| formula | symmetry | method | result |
|---|---|---|---|
| Ag2PbNpBr8 | P-1 | r²SCAN+rVV10 | magnetisation 0.093 T |
| HfAgAu | I4mm | DFT-r2SCAN | magnetisation 0.063 T; spin polarisation at Fermi level 24 % |
| TiP3O9 | Cc | r²SCAN+U | magnetisation 0.070 T |
| Ti2TaVC4 | P2/m | DFT-r2SCAN | magnetisation 0.053 T; spin polarisation at Fermi level 7 % |
| Rb4Y3USe8 | R-3m | r²SCAN+rVV10 | magnetisation 0.071 T |
| Fr2VI6 | R-3m | r²SCAN+U+rVV10 | magnetisation 0.042 T; spin polarisation at Fermi level 55 % |
| La3GdZr4O14 | R-3m | DFT-r2SCAN | magnetisation 0.26 T |
| CeMoO4Br | Pc | r²SCAN+U | magnetisation 0.10 T |
| Ca3Ta3VN8 | R-3m | DFT-r2SCAN | magnetisation 0.081 T; spin polarisation at Fermi level 55 % |
| K5Eu2Si4O13F | P2_1/m | DFT-r2SCAN | magnetisation 0.37 T |
| MgV2O4 | P1 | r²SCAN+U | magnetisation 0.16 T |
| NbFePd14 | P4/mmm | DFT-r2SCAN | magnetisation 0.23 T; spin polarisation at Fermi level -24 % |
| K2CrVN4 | I-4 | DFT-r2SCAN | magnetisation 0.092 T; spin polarisation at Fermi level 100 % |
| Rb2KWF6 | Fm-3m | r²SCAN+U | magnetisation 0.19 T |
| U2Co21B6 | Fm-3m | DFT-r2SCAN | magnetisation 0.93 T; spin polarisation at Fermi level -78 % |
| Rb4K3F8 | C2/m | DFT-r2SCAN | magnetisation 0.031 T; spin polarisation at Fermi level -97 % |
| Ba2Sc2Mg15 | R-3m | DFT-r2SCAN | magnetisation 0.039 T; spin polarisation at Fermi level 3 % |
| KNiInF6 | P-31c | r²SCAN+U | magnetisation 0.16 T |
| Na2CeTiCl8 | P2/m | r²SCAN+U+rVV10 | magnetisation 0.075 T |
| V2RhPt8 | C2/m | DFT-r2SCAN | magnetisation 0.12 T; spin polarisation at Fermi level 30 % |
| K2IrBr2Cl4 | I4/mmm | r²SCAN+rVV10 | magnetisation 0.049 T; spin polarisation at Fermi level -99 % |
| V2RhIr3 | Cmmm | DFT-r2SCAN | magnetisation 0.12 T; spin polarisation at Fermi level 34 % |
| Bi2NpO6 | Pnnm | DFT-r2SCAN | magnetisation 0.076 T |
| Rb2Pa2USe6 | C2/m | r²SCAN+rVV10 | magnetisation 0.19 T; spin polarisation at Fermi level 100 % |